Calculated properties

[HSE06 hybrid DFT] ScRhTe (F-43m, no. 216): calculated band gap = 1.07 eV
[r2SCAN meta-GGA] CoAsS (P213, no. 198): density = 6.41 g/cm³, energy above competing phases = 12 meV/atom, cohesive energy = 3.97 eV/atom [expt.: density 6330 kg/m³ (cobaltite)]